First-principles data

At the r2SCAN+U level, a (010)-oriented Y<sub>4</sub>Mo<sub>4</sub>O<sub>11</sub> surface in No. 55 (top layer Y, then Y and 4 O) shows an outer atoms move out from slab middle (Y) of -0.26 Å.